Computed values

Crystal, Symmetry, System, Theory, Calculated energy gap [eV], observed
Nb2C, P-3m1, +2.4% shear strain between [1-100] and [11-20], PBEsol+DMFT, 0.00, "unstrained NbC0.5 (alloy, orthorhombic): band gap 0 eV (a metal, no gap)"